First-principles data

Within Boltzmann equation in PET-MAD, on a structure that the potential relaxed and DFT didn't, Ba₂LaPN₄ [No. 12] (temperature: 300) is found to have a directionally averaged lattice contribution to the thermal conductivity at room temperature (MLFF + BTE) of 2.55 W/m·K, a BTE-calculated κ_latt in the direction of easiest heat flow at room temperature (ML interatomic potential) of 3.22 W/m·K, a κL along the lowest-κ direction at room temperature (MLIP, BTE) of 2.19 W/m·K, a lattice thermal conductivity anisotropy ratio κ_max/κ_min at room temperature (BTE, machine-learned potential) of 1.47, an average isotopically pure lattice thermal conductivity at room temperature (BTE, machine-learning potential) of 2.56 W/m·K and a mean relative phonon linewidth at room temperature (BTE, machine-learning potential) of 1.71 %.

SrHg₂Bi₂ [No. 141] (temperature: 300) was studied in Boltzmann equation in PET-MAD, on a structure that the potential relaxed and DFT didn't, where its directionally averaged lattice contribution to the thermal conductivity at room temperature (MLFF + BTE) equals 0.65 W/m·K, its BTE-calculated κ_latt in the direction of easiest heat flow at room temperature (ML interatomic potential) equals 0.83 W/m·K, its κL along the lowest-κ direction at room temperature (MLIP, BTE) equals 0.29 W/m·K, its lattice thermal conductivity anisotropy ratio κ_max/κ_min at room temperature (BTE, machine-learned potential) equals 2.86, its average isotopically pure lattice thermal conductivity at room temperature (BTE, machine-learning potential) equals 0.65 W/m·K and its mean relative phonon linewidth at room temperature (BTE, machine-learning potential) equals 5.47 %.

BaCu₂O₄ [No. 69] (temperature: 300) was studied in Boltzmann equation in PET-MAD, on a structure that the potential relaxed and DFT didn't, where its directionally averaged lattice contribution to the thermal conductivity at room temperature (MLFF + BTE) equals 7.45 W/m·K, its BTE-calculated κ_latt in the direction of easiest heat flow at room temperature (ML interatomic potential) equals 17.11 W/m·K, its κL along the lowest-κ direction at room temperature (MLIP, BTE) equals 2.26 W/m·K, its lattice thermal conductivity anisotropy ratio κ_max/κ_min at room temperature (BTE, machine-learned potential) equals 7.59, its average isotopically pure lattice thermal conductivity at room temperature (BTE, machine-learning potential) equals 7.57 W/m·K and its mean relative phonon linewidth at room temperature (BTE, machine-learning potential) equals 2.39 %.

Within Boltzmann equation in PET-MAD, on a structure that the potential relaxed and DFT didn't, HgCdZnS₃ [No. 44] (temperature: 300) is found to have a directionally averaged lattice contribution to the thermal conductivity at room temperature (MLFF + BTE) of 1.39 W/m·K, a BTE-calculated κ_latt in the direction of easiest heat flow at room temperature (ML interatomic potential) of 1.79 W/m·K, a κL along the lowest-κ direction at room temperature (MLIP, BTE) of 0.61 W/m·K, a lattice thermal conductivity anisotropy ratio κ_max/κ_min at room temperature (BTE, machine-learned potential) of 2.94, an average isotopically pure lattice thermal conductivity at room temperature (BTE, machine-learning potential) of 1.42 W/m·K and a mean relative phonon linewidth at room temperature (BTE, machine-learning potential) of 3.85 %.

Within Boltzmann equation in PET-OMat, on a structure that the potential relaxed and DFT didn't, Cu₆HfO₈ [No. 225] (temperature: 300, grain: 50) is found to have a directionally averaged lattice contribution to the thermal conductivity at room temperature (MLFF + BTE) of 8.41 W/m·K, a BTE-calculated κ_latt in the direction of easiest heat flow at room temperature (ML interatomic potential) of 8.41 W/m·K, a κL along the lowest-κ direction at room temperature (MLIP, BTE) of 8.41 W/m·K, a lattice thermal conductivity anisotropy ratio κ_max/κ_min at room temperature (BTE, machine-learned potential) of 1.00, an average isotopically pure lattice thermal conductivity at room temperature (BTE, machine-learning potential) of 8.48 W/m·K and a mean relative phonon linewidth at room temperature (BTE, machine-learning potential) of 2.33 %.

NiAl₂O₄ [No. 74] (temperature: 300) was studied in Boltzmann equation in PET-OMat, on a structure that the potential relaxed and DFT didn't, where its directionally averaged lattice contribution to the thermal conductivity at room temperature (MLFF + BTE) equals 32.41 W/m·K, its BTE-calculated κ_latt in the direction of easiest heat flow at room temperature (ML interatomic potential) equals 32.97 W/m·K, its κL along the lowest-κ direction at room temperature (MLIP, BTE) equals 31.66 W/m·K, its lattice thermal conductivity anisotropy ratio κ_max/κ_min at room temperature (BTE, machine-learned potential) equals 1.04, its average isotopically pure lattice thermal conductivity at room temperature (BTE, machine-learning potential) equals 33.19 W/m·K and its mean relative phonon linewidth at room temperature (BTE, machine-learning potential) equals 0.72 %.

Y₂ThO₅ [No. 119] (temperature: 300) was studied in Boltzmann equation in PET-MAD, on a structure that the potential relaxed and DFT didn't, where its directionally averaged lattice contribution to the thermal conductivity at room temperature (MLFF + BTE) equals 3.70 W/m·K, its BTE-calculated κ_latt in the direction of easiest heat flow at room temperature (ML interatomic potential) equals 4.52 W/m·K, its κL along the lowest-κ direction at room temperature (MLIP, BTE) equals 2.05 W/m·K, its lattice thermal conductivity anisotropy ratio κ_max/κ_min at room temperature (BTE, machine-learned potential) equals 2.20, its average isotopically pure lattice thermal conductivity at room temperature (BTE, machine-learning potential) equals 3.70 W/m·K and its mean relative phonon linewidth at room temperature (BTE, machine-learning potential) equals 4.63 %.

Within Boltzmann equation in PET-MAD, on a structure that the potential relaxed and DFT didn't, ZnGa₂GeN₄ [No. 121] (temperature: 300) is found to have a directionally averaged lattice contribution to the thermal conductivity at room temperature (MLFF + BTE) of 90.80 W/m·K, a BTE-calculated κ_latt in the direction of easiest heat flow at room temperature (ML interatomic potential) of 92.06 W/m·K, a κL along the lowest-κ direction at room temperature (MLIP, BTE) of 90.16 W/m·K, a lattice thermal conductivity anisotropy ratio κ_max/κ_min at room temperature (BTE, machine-learned potential) of 1.02, an average isotopically pure lattice thermal conductivity at room temperature (BTE, machine-learning potential) of 101.62 W/m·K and a mean relative phonon linewidth at room temperature (BTE, machine-learning potential) of 0.39 %.